According to HSE06, lithium-site chromium in ordered LiTa<sub>0.25</sub>Nb<sub>0.75</sub>O<sub>3</sub> [R3, rhombohedral] (3a position with (x, y, z) = (0, 0, 0.5)) (remark: further charges may be stable) has a transition level above valence band (+5/+4) of 0.77 eV, a transition level below conduction band (+5/+4) of 4.34 eV, a transition level above valence band (+4/+3) of 0.92 eV, a transition level below conduction band (+4/+3) of 4.19 eV, a transition level above valence band (+3/+2) of 1.51 eV and a transition level below conduction band (+3/+2) of 3.61 eV. At the r2SCAN level, the (101) surface of EuC<sub>2</sub> [I4/mmm, tetragonal] (top layer half a plane of Eu, then C) shows an outer atoms move out from slab middle (Eu) of 0.10 Å. At the r2SCAN with HSE06 band edges level, interstitial Au in Au3ScO6 [P-1] (remark: further charges may be stable) shows a transition level above valence band (0/-1) of 1.85 eV and a transition level below conduction band (0/-1) of 0.69 eV. According to HSE06, mercury-site lanthanum in ordered Hg<sub>0.5</sub>Cd<sub>0.5</sub>O [R-3m, rhombohedral] has a transition level above valence band (+1/0) of 1.68 eV and a transition level below conduction band (+1/0) of 0.24 eV. At the r2SCAN level, the (0001) surface of Ir<sub>3</sub>Co<sub>2</sub> [R-3m, rhombohedral] (top layer Ir, then Co, Ir and Co) shows a surface energy of 1.74 J/m². At the r2SCAN level, a fluorine–aluminum defect pair (F<sub>O</sub>–Al<sub>Ti</sub>) in anatase TiO<sub>2</sub> shows a transition level above valence band (+1/0) of -0.02 eV. According to r2SCAN+U, the (001) surface of V<sub>2</sub>CaO<sub>4</sub> [Fddd, orthorhombic] (top layer half a plane of Ca, then 2 O) has a surface energy of 1.02 J/m². According to r2SCAN with HSE06 band edges, F on O's site in MgSiO3 [Pbca] (site 8c at 0.19 0.57 0.98, in the growth that favours it most) has a formation energy with Fermi level at valence band top (charge +1) of -2.85 eV, a formation energy with Fermi level at valence band top (charge 0) of 2.92 eV and a formation energy with Fermi level at valence band top (charge -1) of 8.39 eV. According to r2SCAN+rVV10, the (102) surface of In<sub>2</sub>CuAgSe<sub>4</sub> [I-42m, tetragonal] (top layer Se, then AgCuIn<sub>2</sub>Se<sub>2</sub>) has an outer atoms move out from slab middle (Se) of -0.01 Å. According to HSE06, the (100) surface of Fe<sub>2</sub>MnCa<sub>3</sub>O<sub>8</sub> [P2<sub>1</sub>, monoclinic] (top layer 2 O, then O, from the bulk band edges) has an ionization potential of 6.91 eV. At the HSE06 level, copper on the zinc site in AlZn<sub>2</sub>CuSe<sub>4</sub> [I-42m, tetragonal] shows a transition level above valence band (0/-1) of 0.47 eV and a transition level below conduction band (0/-1) of 1.77 eV. At the r2SCAN+rVV10 with HSE06 band edges level, antimony-site oxygen in GaNa<sub>3</sub>K<sub>6</sub>Sb<sub>4</sub> [P6<sub>3</sub>/mmc, hexagonal] (6h site at (0.48, 0.96, 0.25), under the most favorable growth conditions for the defect) shows a formation energy with Fermi level in mid gap of 1.66 eV. According to HSE06, cesium-site praseodymium in CsOH·2H<sub>2</sub>O [Pca2<sub>1</sub>, orthorhombic] (remark: further charges may be stable; 4f levels left out) has a transition level above valence band (+2/0) of 5.45 eV and a transition level below conduction band (+2/0) of 0.97 eV. According to r2SCAN+rVV10, the (100) surface of ZnBa<sub>2</sub>Se<sub>3</sub> [Pnma, orthorhombic] (top layer Ba, then Se, half a plane of Ba, Se, Zn and Se) has a filled surface states above valence top of 0.34 eV, an empty surface states below conduction bottom of 0.43 eV and a tensile surface stress averaged over directions of -0.1 N/m. According to r2SCAN, the (10-11) surface of Y8SiAs4S3 [R-3m] (ending in half a plane of As2S2 over 4 Y) has a mean surface energy of 1.61 J/m² and a mean tensile surface stress averaged over directions of -0.5 N/m. At the r2SCAN level, NbTiCa<sub>2</sub>O<sub>6</sub> [P2<sub>1</sub>/m, monoclinic] shows a volume of 11.7 Å³ per atom.